Simulation summary

| Compound | Symmetry | Theory | Enthalpy of formation [eV/atom] | experiment |
|---|---|---|---|---|
| rock-salt RbH | Fm-3m | r²SCAN0 | -0.27 | formation enthalpy = -52.3 kJ/mol (single crystal, 298 K) |